First-principles data

compound	system	method	remark	segregation energy from its most stable form, off the lattice sites beside an empty Si site, in bulk TiSi2 (negative if bound) (most stable site) [eV]
C54 TiSi2 with C substituted on Si sites at the (113) twin boundary	1 solute atom per 0.72 nm², axes chosen with a < b < c	GGA-PBEsol	not checked against measurements; the solute relaxes over 1 Å off that site	-1.90